LaAuO [R-3m], (11-20) surface, 6.1 Å film
functional: HSE06
VBM depth below vacuum: 3.70 eV